First-principles data

Formula & Symmetry & System & Method & Remark & Result \\
\hline
TlF3 & Pnma & holes in the valence band & HSE06 with spin–orbit coupling & The holes are so heavy that they may hop rather than move in bands, which the calculation assumes & maximum PF/τ at 300 K 14 ×10¹⁰ W/(m K² s); maximum PF/τ at 600 K 13 ×10¹⁰ W/(m K² s); maximum PF/τ at 900 K 11 ×10¹⁰ W/(m K² s) \\
Li2IrO3 & P-1 & - & DFT (r2SCAN) & - & energy above hull (E_hull) 0.0 meV per atom; energy of cohesion 4.69 eV/atom; ρ_calc 7.91 g/cc; energy of formation including the spin-orbit interaction -1.572 eV/atom \\
RbK3Os2O6 & P-3 & - & DFT (r2SCAN) & - & electric field gradient Vzz at Os 6.56 ×10²¹ V/m²; EFG asymmetry parameter η at the Os site 0.00 \\
Ca2IrO4 & Pbca & - & r2SCAN shifted to the HSE06 gap & - & refractive index at 589 nm 1.21 \\
HfSnO4 & Cmmm & Hf interstitial (Hf_i), in the growth that favours it most & r2SCAN with HSE06 band edges & further charges may be stable & formation energy (EF = Eg/2) 2.13 eV \\
Bi2HgPdO6 & R3 & - & DFT (r2SCAN) & - & electric field gradient Vzz at Hg 28.0 ×10²¹ V/m²; EFG asymmetry parameter η at the Hg site 0.00; Hg quadrupolar coupling constant CQ (absolute value) 262 MHz; maximum mercury nuclear quadrupole resonance (NQR) frequency 131 MHz \\
Bi12SbO20 & I23 & - & DFT (r2SCAN) & - & density of states at the Fermi energy including spin-orbit interaction 0.23 per eV per atom \\
Ca4MgZn & F-43m & - & DFT (r2SCAN) & - & electric field gradient Vzz at Mg -0.40 ×10²¹ V/m²; EFG asymmetry parameter η at the Mg site 0.00; Mg quadrupolar coupling constant CQ (absolute value) 1.92 MHz; maximum magnesium nuclear quadrupole resonance (NQR) frequency 0.575 MHz \\
MgPd2Pt4 & C2/m & - & DFT (r2SCAN) & - & EFG asymmetry parameter η at the Pd site 0.09 \\
Hf4NiPt & I422 & - & DFT (r2SCAN) & - & electric field gradient Vzz at Pt -6.80 ×10²¹ V/m²; EFG asymmetry parameter η at the Pt site 0.00 \\
SrZnPu2N4 & Cmcm & - & DFT (r2SCAN) & - & NN Zn–N separation 1.98 angstrom; NN Pu–N separation 2.28 angstrom; NN Sr–N separation 2.66 angstrom \\
BiAlCrO6 & P4_2nm & - & r2SCAN with spin–orbit coupling & - & Cr orbital moment for magnetization along the a axis -0.030 Bohr magnetons \\
AuCrTe2 & R-3m & - & r2SCAN+rVV10 & - & electric field gradient Vzz at Au -42.5 ×10²¹ V/m²; EFG asymmetry parameter η at the Au site 0.00; Au quadrupolar coupling constant CQ (absolute value) 562 MHz; maximum gold nuclear quadrupole resonance (NQR) frequency 281 MHz \\
Y(SeO3)F & P2_1/m & O-on-F antisite defect (OF) & r2SCAN with HSE06 band edges & - & no-phonon line energy for electron trapping by the defect in charge state 0 3.95 eV \\
YPd2Ge2 & P4/nmm & - & DFT (r2SCAN) & - & stiffness coefficient c11 167 GPa; stiffness coefficient c12 86.7 GPa; stiffness coefficient c44 36.0 GPa \\
CsGa7 & R-3m & electron carriers & HSE06 with spin–orbit coupling & - & thermoelectric power (TEP) at 300 K with doping of 1e+18 per cubic centimetre -35 μV/K; thermoelectric power (TEP) at 300 K with doping of 1e+19 per cubic centimetre -35 μV/K; thermoelectric power (TEP) at 300 K with doping of 1e+20 per cubic centimetre -33 μV/K \\
AgScV2O7 & C2 & - & DFT (r2SCAN) & - & root-mean-square displacement of vanadium atoms along a at 298 K 0.078 angstrom; √⟨u_b²⟩ of V at 298 K 0.089 angstrom; root-mean-square displacement of vanadium along the c axis at 298 K 0.078 angstrom; root-mean-square displacement of oxygen atoms along a at 298 K 0.119 angstrom; √⟨u_b²⟩ of O at 298 K 0.116 angstrom; root-mean-square displacement of oxygen along the c axis at 298 K 0.116 angstrom \\
BaTiCuAs2 & I-4m2 & - & r2SCAN with spin–orbit coupling & - & μ_orb of Ba (spins ∥ c) -0.002 Bohr magnetons; Ba orbital moment for magnetization along the a axis -0.003 Bohr magnetons; Ti orbital moment for magnetization along the a axis -0.031 Bohr magnetons \\
single-layer MoS2 channel with an a-Al0.9Nb0.1O1.6 dielectric & - & - & DFT (r2SCAN) & a learned potential made the glass; this method failed its lab check & insulator mass density ρ 3.175 g/cc; insulator's high-frequency relative permittivity ε∞ 2.882 \\
BaHf2O5 & C2/m & Mn atom occupying a Hf lattice site (MnHf), site 4i at 0.46 0 0.29 & r2SCAN with HSE06 band edges & further charges may be stable & PL band width W(300 K) for electron capture by the 0 state 0.79 eV \\
AlSnS2 & P3m1 & - & r2SCAN+rVV10 & - & fraction of daylight transmitted by a 10-nm-thick film 51 % \\
wurtzite-stannite Cu2HgGeS4 & - & - & DFT (r2SCAN) & - & polaronic hole mass 0.84 m_e \\
Cr5Si & Cmmm & - & DFT (r2SCAN) & - & stiffness coefficient c12 48.0 GPa; stiffness coefficient c13 -2.3 GPa; stiffness coefficient c23 54.2 GPa \\
MgHf2O5 & Cmcm & N atom occupying an O lattice site (NO), site 8f at 0 0.31 0.07, in the growth that favours it most & r2SCAN with HSE06 band edges & - & formation energy E_f of the defect with charge +2 for a Fermi level at the top of the valence band -0.16 eV; formation energy E_f of the defect with charge 0 for a Fermi level at the top of the valence band 2.46 eV; formation energy E_f of the defect with charge -1 for a Fermi level at the top of the valence band 4.53 eV \\